Compound  System  Theory  Remark  Result
bare TiN(100)  inhibitor layer of benzoic acid (bound by PhCOOH → C7H5O2* + ½ H2), 1.78 nm² cell  optB88-vdW//r2SCAN+rVV10  r2SCAN+rVV10 missed its lab check on layers' densities and losses; its electronic state is in doubt  ΔE$_{rxn}$ per added molecule, 0 → 0.6 nm⁻² -2.50 eV
hydroxylated monoclinic HfO2(-111), with 2.3 terminal OH and 2.3 bridging OH per nm²  inhibitor layer of aniline (bound by aniline + OH* → C6H6N* + H2O), 1.31 nm² cell  ωB97M-V//r2SCAN+rVV10  r2SCAN+rVV10 missed its lab check on layers' densities and losses  ΔE$_{rxn}$ per added molecule, 0 → 0.8 nm⁻² 0.03 eV